Calculated properties

compound; system; method; remark; total net spin on nickel atoms [electrons]; total net spin on oxygen atoms [electrons]; total net spin on zirconium atoms [electrons]
monoclinic zirconia; Ni at the Zr position, 0 charge state, S = 1, near-C1 symmetry; HSE06; a lower, rearranged state exists; 1.02; 0.99; -0.01